When ordered LaZn1.5Cd0.5 [P-6m2] is calculated with DFT (r2SCAN), the DOS near E_F (about ±0.4 eV) is 0.854 states/eV per atom and the maximum zone-centre vibrational frequency of the computational cell is 163.6 cm-1.

When L12 TaCo3 [Pm-3m] (+0.75% biaxial strain in the (001) plane) is calculated with hybrid DFT (HSE06), the wavenumber of the lowest-lying optical phonon at the Brillouin zone centre (negative if imaginary) is 174.6 cm-1.

When Co2Cu6NiPt3 [C2/m] is calculated with EAM (force field), the transverse sound velocity v_t of the polycrystalline aggregate is 1.934 km s⁻¹ and the Debye temperature from elastic constants is 281.9 K.

When AlIrLi2O4 [P2/m] ((100) plane strained biaxially by +1%) is calculated with DSH, the theoretical lowest direct bandgap is 5.179 eV.

We ran PET-OMat-S (machine-learned potential) on PtRh [R-3m] and found that its formation energy is -0.02 eV/atom.

When lithium nitride (Li3N) [Pm-3m] (+2% strain along [001], no Poisson relaxation) is calculated with PET-MAD-S 1.6 (machine-learned potential), the strain-induced change in total energy is 1.970 meV atom⁻¹ and the uniaxial stress σ (positive in tension) is 2.116 GPa.

When lanthanum oxysulfide (La2O2S) [I4/mmm] is calculated with DFT (r2SCAN), the unit-cell edge length a is 3.960 Å, the c lattice constant is 12.56 Å, the theoretical density is 5.766 g cm⁻³, the mean NN distance is 2.554 Å and the average bond length from S to its 22 closest atoms is 3.695 Å. Experimentally, La2O2S (P-3m1) has a density of 5.77 g/cm³.

We ran DFT (r2SCAN) on AsB2Sb [P-4m2] (+1.5% shear deformation between [100] and [001]) (remark: without LO-TO splitting) and found that its highest phonon wavenumber at q = 0 (without LO–TO splitting) is 681 cm-1.

We ran DFT-LDA on ordered Cd0.6Hg0.4Se [I-4m2] and found that its mean atomic volume is 27.8 Å³/atom.

We ran HSE06+D3 on Al2Cl2SSe [Pm] and found that its theoretical energy band gap is 4.71 eV.

When ZnAl2SnP4 [I-42m] (on the lattice of ZnAl2SnAs4) is calculated with hybrid DFT (HSE06), the theoretical lowest direct bandgap is 1.953 eV.

When Ag5Mg [F-43m] is calculated with DFT (r2SCAN), the DOS near E_F (about ±0.2 eV) is 0.337 states/eV per atom.